At the DFT-r2SCAN level, the (10-11) surface plane of silver indium disulfide (AgInS2) (space group R3m, #160) shows a surface formation energy of 0.25 J/m^2.